Calculated properties

compound; system; method; remark; result
Si(100)(2×1) with two F atoms per dimer (one on each Si); "etch step (*Si)SnF3 + HF(g) → *SiH + SnF4(g) (HF breaking the last Sn-Si back bond; once the site has reacted with 2 F2; Sn in place of the reacting Si atom), in-plane cell area of 1.18 nm²"; HSE06-D3(BJ)//r2SCAN+rVV10; not checked against measurements; adsorption energy before reaction (negative if bound) -0.34 eV
α-cristobalite SiO2(101) with 4.9 single silanols per nm²; reaction O-H* + BBr3 → O-BBr2* + HBr (first ligand exchange), 1.63 nm² cell; rev-vdW-DF2//r2SCAN+rVV10; not checked against measurements; "adsorption energy before reaction (negative if bound) -0.68 eV; reaction energy (from the separated reactants to the separated products) -0.66 eV; reaction energy (from the separated reactants to the separated products, at the best site found) -0.74 eV; reaction energy (from the separated reactants to the adsorbed products, before desorption) -1.04 eV; desorption energy of the gaseous product 0.38 eV"